DFT results

Bi3Ti on amorphous SiO2 by r2SCAN (remark: a learned potential made the glass) => gate electrode EWF 4.058 eV, separated-electrode WF 4.104 eV, work per unit area to separate the interface without relaxation 0.043 J/m^2
film of hexagonal BaAgP (0001) on α-CaF2 (111) by r2SCAN+rVV10 => interfacial work of separation 0.24 J/m^2, smallest cross-interface atomic separation 2.82 Å, interfacial dipole 0.70 eV
1L-GaS/1L-MgPSe3 by r2SCAN+rVV10 => binding energy E_b 12.13 meV/Å^2, vertical distance between the layers 3.542 Å, interfacial dipole 0.008 eV
film of B32 LiGa (110) on cubic BP (110) by r2SCAN+rVV10 => smallest cross-interface atomic separation 2.15 Å, interfacial dipole -1.49 eV
1L-ZrSSe/1L-HfSe2 by r2SCAN+rVV10 with HSE06 band edges => ΔE_c (ZrSSe relative to HfSe2) -0.189 eV
film of tetragonal CoPt (001) on orthorhombic GeAsSe (001) by r2SCAN+rVV10 => smallest cross-interface atomic separation 2.31 Å, interfacial dipole -0.51 eV
film of rutile-type IrO2 (101) on cubic GeTe (110) by r2SCAN+rVV10 (remark: this method failed a lab check: work of separation) => interfacial work of separation 1.67 J/m^2
film of Ti5Sn3 on Ge (110) by r2SCAN => interface energy 0.03 J/m^2
lithium niobate-type LiNbO3 (11−20) covered by CuAu (101) by r2SCAN+rVV10 with HSE06 band edges => n-type Schottky barrier height 0.92 eV
CuCl(OH) (2L) by r2SCAN+rVV10 (remark: this method failed a lab check: normal stiffness) => normal interface stiffness (K_nn) 108.4 GPa/nm
film of tetragonal TiAl3 (101) on tetragonal HgCdTe2 (001) [zincblende (100)] by r2SCAN+rVV10 (remark: this method failed a lab check: work of separation) => interfacial work of separation 1.44 J/m^2
film of B2 SmRh (110) on rhombohedral RbDyO2 (10-14) by r2SCAN+rVV10 => smallest cross-interface atomic separation 2.34 Å, interfacial dipole 2.72 eV
film of TiZn3 on 3C-SiC (110) by r2SCAN with HSE06 band edges (remark: this method failed its lab check) => n-type Schottky barrier height 0.58 eV, p-type Schottky barrier height 1.64 eV
cubic SrN2O6 (100)/orthorhombic InPO4 (011) junction by r2SCAN+rVV10 with HSE06 band edges => ΔE_v (SrN2O6 relative to InPO4) -0.75 eV, ΔE_c (SrN2O6 relative to InPO4) 0.50 eV
rock salt-type VC (001) covered by Al (001) by r2SCAN+rVV10 => interface distance d_int 1.80 Å
film of tetragonal Hf2Si (101) on hexagonal YCu5 (10-10) by r2SCAN+rVV10 => interfacial work of separation 3.32 J/m^2, smallest cross-interface atomic separation 2.31 Å, contact potential difference -0.84 eV
La0.5Y0.5ScO3/CaSnO3 interface (substrate: CaSnO3(001)) by a dielectric-dependent hybrid+SOC => ΔE_v (La0.5Y0.5ScO3 relative to CaSnO3) 0.873 eV, calculated band gap E_g of La0.5Y0.5ScO3 6.349 eV, calculated band gap E_g of CaSnO3 4.986 eV
P42/mnm MgF2(100) on Amm2 BaTiO3(100) by r2SCAN+rVV10 with HSE06 band edges => ΔE_v (MgF2 relative to BaTiO3) -3.44 eV, ΔE_c (MgF2 relative to BaTiO3) 2.68 eV
ZrO2 (110) (polar orthorhombic hafnia type) covered by Ni (001) by r2SCAN+rVV10 => interface distance d_int 1.98 Å
Fdd2 Ag2O3(010) on F-43m InP(110) by r2SCAN+rVV10 => interfacial work of separation 4.30 J/m^2, smallest cross-interface atomic separation 1.51 Å, interfacial dipole 0.78 eV
Er3Si5 on Si(111), with segregated Y by r2SCAN with HSE06 band edges (remark: this method failed its lab check; 4f levels left out) => n-type Schottky barrier height 0.17 eV, p-type Schottky barrier height 0.95 eV
I4/mmm ZrH2(101) on Cmc21 WP2(111) by r2SCAN+rVV10 => interfacial work of separation 2.40 J/m^2, smallest cross-interface atomic separation 1.86 Å, contact potential difference -0.77 eV
rhombohedral RbErO2 (0001)/tetragonal Ca4As2O (001) junction by r2SCAN+rVV10 with HSE06 band edges (remark: 4f levels left out) => ΔE_v (RbErO2 relative to Ca4As2O) 1.07 eV, ΔE_c (RbErO2 relative to Ca4As2O) 4.30 eV
In0.0625Al0.5625Ga0.375Sb/CdS0.75Te0.25 on Zn0.9375Mg0.0625Te(110) by HSE06+SOC => ΔE_v (In0.0625Al0.5625Ga0.375Sb relative to CdS0.75Te0.25) 1.300 eV, calculated band gap E_g of In0.0625Al0.5625Ga0.375Sb 1.158 eV, calculated band gap E_g of CdS0.75Te0.25 1.351 eV